Computed values

| Crystal | Case | Functional | Remark | ¹³⁹La isotropic hyperfine coupling constant [MHz] | Anisotropic ¹³⁹La hyperfine coupling constant b (A∥ = a + 2b) [MHz] |
|---|---|---|---|---|---|
| A-type lanthanum sesquioxide | complex formed by zirconium incorporated on the lanthanum sublattice and a vacant oxygen site, charge +2, spin 1/2, on the O site with 4 La at a mean 2.39 Å, about C3v symmetry, nucleus: La with 7 O at 2.37 to 2.72 Å, 3.92 Å from the atom with the most spin, mean of 3 alike | r²SCAN on HSE06 geometries | hardly checked against measurements for such a metal; the orbital term is left out, and may be large; the isotropic part lacks core polarization | 18.6 | 0.27 |